We ran RPBE on rescaled PBEsol geometries on the [1-12] step on the (110) surface of Cu (copper) (space group #225) (unreconstructed, one layer high, from the vicinal (7 5 -1) surface with terraces 6.2 Å wide) (remark: rough, as it depends on the slab's thickness; such dipoles came out smaller than the few measured ones) and found that its step dipole moment per period (positive if it lowers the work function) is 0.021 D.

When V_O defect in the interface region of SiO2 on GaN(1-100) (0.7 Å into the amorphous SiO2 from interface 2, at a site bonded to 1 Ga + 1 Si) is calculated with HSE06 (remark: one site in one model; not converged with the cell's size; this method missed its lab check; includes rebonding), the mass-weighted displacement ΔQ between the charge states (+2/0) is 12.6 amu^½ Å.

We ran B2GP-PLYP-D3(BJ)//ωB97X-D3(BJ) on the gas-phase dissociation HfCp(OH) → HfCp + OH (remark: not checked against measurements; spin-contaminated) and found that its bond dissociation energy at 0 K is 5.79 eV.

When a Cl atom (bonded to Sn, and to Ru of the surface; Cl-Sn 2.73 Å, Cl-surface Ru 2.48 Å) of intact adsorbed SnCl4 on clean RuAl(110) (coverage 1.00 per nm²) is calculated with r2SCAN ΔSCF on r2SCAN+rVV10 geometries (remark: its lab check passed, but had no case like this; partly dissociated, with a bond stretched by over 18%; at best metastable, as a reacted form is lower), the core-level Cl 2p3/2 binding energy (from the Fermi level, calibrated to one measured line) is 197.91 eV.

When CH2CH2OH adsorbed on W(110) is calculated with rev-vdW-DF2 (remark: this method missed its lab check), the formation energy (against CH4(g), H2O(g) and H2(g)) is 0.83 eV.

When an isolated pair of neutral Mo and Cd atoms (lowest electronic state found, spin-unrestricted) is calculated with scalar-relativistic r2SCAN, the net number of unpaired spins (1.4 Å apart) is 4, the net number of unpaired spins (1.5 Å apart) is 4, the net number of unpaired spins (1.6 Å apart) is 4, the net number of unpaired spins (1.8 Å apart) is 6, the net number of unpaired spins (2 Å apart) is 6 and the net number of unpaired spins (2.2 Å apart) is 6.

We ran r2SCAN+rVV10 on Pt(MeCp)Me3 adsorbed on fluorinated monoclinic HfO2(-111), with 18.3 F per nm² (coverage 0.76 per nm², intact) (remark: the surface is metastable, as it has a lower form; a bond of the surface opens) and found that its shortest bond from adsorbate H to surface Hf is 2.52 Å, its largest change in Pt-C bond length on adsorption is -0.056 Å, its largest change in C-H bond length on adsorption is 0.014 Å and its largest change in C-C bond length on adsorption is 0.010 Å.

We ran r2SCAN ΔSCF on r2SCAN+rVV10 geometries on an F atom (bonded to Zr of the surface; F-surface Zr 2.20 Å) of reacted NF3 (split into NO (with O from the slab, with no bond to the surface) and 3 × F (on Zr)) on surface-hydroxylated m-ZrO2(-111) (4.5 OH_br/nm²) (coverage 0.75 per nm²) (remark: its lab check passed, but had no case like this; other products may be lower; less sure, as electrons probably drifted into a level that the hole pulls down) and found that its core-level F 1s binding energy (from the vacuum level of the adsorbate-free surface, calibrated to one measured line) is 688.76 eV.

We ran HSE06//r2SCAN+rVV10 on InGaZnO4 (amorphous, initially clean) + 15.5 H(ads) per nm² (1.16 nm² cell) (remark: a rebuilt layer, which a real surface needn't reach; electrons probably enter the slab's conduction band, so it's sensitive to the cell and method; one patch of a glass that a learned potential made) and found that its shift of the vacuum level from the unmodified surface (against the potential deep in the slab) is -0.55 eV.

We ran ωB97X-D3(BJ) on gaseous Zr(NHSi(NH2)3)(N(CH3)2)3 and found that its dipole moment is 2.68 D.

We ran harmonic transition-state theory on RPBE//rev-vdW-DF2 on the reaction AlH2I* → AlH2* + I* on Al/Ir-terminated IrAl(110) (remark: a bond is so stretched that an adsorbate may be little more than its pieces; the barrier may be far too high, as the path may not begin at the reactant's lowest pose; the saddle is mainly another motion than the bond's breaking) and found that its log10 of the forward rate constant in s⁻¹ (200 °C) is 4.4, its log10 of the forward rate constant in s⁻¹ (300 °C) is 5.8, its log10 of the forward rate constant in s⁻¹ (400 °C) is 6.8 and its log10 of the backward rate constant in s⁻¹ (300 °C, per site at unit coverages) is 8.0.

When the gas-phase dissociation SiMe2(NHtBu)⁻ → SiMe(NHtBu) + CH3⁻ is calculated with ωB97M-V//ωB97X-D3(BJ) (remark: not checked against measurements), the dissociation energy at 0 K is 2.79 eV.